Compound  Space group  Case  Functional  Result
CaMnIn₄Se₈  R3m  -  PBEsol+DMFT  largest lasting moment of a d shell in the paramagnet 4.535 μB; largest instantaneous moment of a d shell 4.575 μB
Ir₂MnTe₆(010)  C2/m  d_slab = 5.9 Å  PBEsol+DMFT  largest lasting moment of a d shell in the paramagnet 3.914 μB; largest instantaneous moment of a d shell 4.009 μB
C11b MoGe₂  -  Fe_Ge defect, 1 of 18 replaced  PBEsol+DMFT  largest lasting moment of a d shell in the paramagnet 2.677 μB; largest instantaneous moment of a d shell 2.858 μB
CaNiSnGe2  Fmm2  -  PBEsol+DMFT  largest lasting moment of a d shell in the paramagnet 0.035 μB; largest instantaneous moment of a d shell 0.956 μB; mass enhancement of the quasiparticles 1.066
LaCuO₃  R3̄c  -  PBEsol+DMFT  largest lasting moment of a d shell in the paramagnet 0.112 μB; largest instantaneous moment of a d shell 0.942 μB
Hf₃Zr₄TiN₈  Cm  neutral Vac_N defect (site 8 of 8), supercell of 48 atoms  PBEsol+DMFT  largest lasting moment of a d shell in the paramagnet 0.095 μB; largest instantaneous moment of a d shell 1.415 μB
CrRh₃(111)  Pm3̄m  d_slab = 8.6 Å  PBEsol+DMFT  largest lasting moment of a d shell in the paramagnet 3.827 μB; largest instantaneous moment of a d shell 4.014 μB
MgLa₂FeSeS₅  P1  -  PBEsol+DMFT  largest lasting moment of a d shell in the paramagnet 1.473 μB; largest instantaneous moment of a d shell 1.995 μB; mass enhancement of the quasiparticles 2.984